Simulation summary

As measured, Na3AlF6 (P21/c) has a static permittivity of 6 (bulk value). When sodium aluminum fluoride (P21/c, monoclinic) is calculated with PBE, the static permittivity is 7.3. When L12 PdCu3 (Pm-3m, cubic) is calculated with r2SCAN-L, the energy of formation is -0.10 eV per atom.